1. chlorinated α-Al2O3(0001) slab with a terminal Cl density of 5.1 nm⁻² and a bridging OH density of 5.1 nm⁻², surface Al atom (bonded to 3 O, and to N of the adsorbate; 2.2 Å below the adsorbate-free surface's top heavy atom) beside the adsorbed product of the step O-H* + SiH(NMe2)3 → O-SiH(NMe2)2* + HNMe2, adsorbed at a surface density of 0.73 × 10¹⁴ per cm²: r2SCAN on r2SCAN+rVV10 geometries (remark: the product may have lower forms) atoms-in-molecules (AIM) charge on Al in the ground state 2.47 e, Bader atomic charge q(Al) in the core-hole final state, hole charge counted 2.91 e